Simulation summary

Calculations on hexagonal Sc2O2Se (P63/mmc, No. 194) with r²SCAN yield an E_form of -3.23 eV/atom.
With r²SCAN, we obtain for TiP-type HfAs an E_form of -1.15 eV/atom.
With r²SCAN, we obtain for Ba2HfTiO6 (P4mm) an E_form of -3.53 eV/atom.
With r²SCAN+rVV10, we obtain for tetragonal PrCoSi (P4/nmm, No. 129) an E_form of -0.64 eV/atom.
With r²SCAN, we obtain for rhombohedral Sr6ScAl(BO3)6 (R-3, No. 148) an E_form of -3.14 eV/atom.
Calculations on monoclinic Ca4YO(BO3)3 (yttrium calcium oxoborate) (Cm, No. 8) with r²SCAN yield an E_form of -3.24 eV/atom.
Calculations on MgFeSiO4 olivine with r²SCAN+U yield an E_form of -2.68 eV/atom.
Calculations on rhombohedral NiAl2Cr3S8 (R3m, No. 160) with r²SCAN yield an E_form of -1.07 eV/atom.
Calculations on schafarzikite (FeSb2O4) with r²SCAN+U yield an E_form of -1.51 eV/atom.
With r²SCAN, we obtain for orthorhombic Ho3Tl5 (Cmcm, No. 63) an E_form of -0.39 eV/atom.
Calculations on rhombohedral ordered Sr0.5Ca0.5F2 (R-3m, No. 166) with r²SCAN yield an E_form of -4.23 eV/atom.
With r²SCAN+rVV10, we obtain for rhombohedral CrW2Se2S4 (R3m, No. 160) an E_form of -0.78 eV/atom.
With r²SCAN, we obtain for cubic YRuGa3 (Pm-3m, No. 221) an E_form of -0.63 eV/atom.
Calculations on cubic Tm2Ti2O7 (thulium titanate) (Fd-3m, No. 227) with r²SCAN yield an E_form of -3.69 eV/atom.
Calculations on tetragonal BaNdMn2O5 (P4/mmm, No. 123) with r²SCAN+U yield an E_form of -2.80 eV/atom.
With r²SCAN, we obtain for InV3O9 (C2/c) an E_form of -2.38 eV/atom.
With r²SCAN, we obtain for trigonal Sr5Nb4O15 (P-3c1, No. 165) an E_form of -3.21 eV/atom.
With r²SCAN+U, we obtain for rhombohedral NiRuF6 (R-3, No. 148) an E_form of -2.12 eV/atom.
With r²SCAN, we obtain for rhombohedral V3N2 (R-3c, No. 167) an E_form of -1.15 eV/atom.
With r²SCAN, we obtain for orthorhombic Ca3Ga4O9 (Cmm2, No. 35) an E_form of -2.57 eV/atom.
Calculations on hexagonal Y3CuGeSe7 (P63, No. 173) with r²SCAN yield an E_form of -1.48 eV/atom.
With r²SCAN, we obtain for Na3AlF6 (P21/c) an E_form of -3.40 eV/atom. In experiments on it, the formation enthalpy is -758 kcal/mol (298 K).
With r²SCAN, we obtain for alpha-silver(II) sulfate (C2/c, No. 15) an E_form of -1.01 eV/atom.
Calculations on KNpO2(NO3)3 (C2/c) with r²SCAN yield an E_form of -1.22 eV/atom.
With r²SCAN+rVV10, we obtain for monoclinic Cd2Sn2SbP3 (C2, No. 5) an E_form of -0.11 eV/atom.
Calculations on NdTaO4 (C2/c) with r²SCAN yield an E_form of -3.50 eV/atom.
With r²SCAN+U, we obtain for NiUO4 (Imma) an E_form of -2.52 eV/atom.
Calculations on monoclinic Ba2Ru3O10 (C2/m, No. 12) with r²SCAN yield an E_form of -1.66 eV/atom.
With r²SCAN+U, we obtain for orthorhombic MnTi2O5 (Cmcm, No. 63) an E_form of -3.00 eV/atom.
Calculations on rhombohedral AgInS2 (AIS) (R-3m, No. 166) with r²SCAN yield an E_form of -0.53 eV/atom.
With r²SCAN+U, we obtain for orthorhombic LaNiB3O7 (Cmme, No. 67) an E_form of -2.79 eV/atom.
With r²SCAN+rVV10, we obtain for rhombohedral RbGdSe2 (R-3m, No. 166) an E_form of -2.01 eV/atom.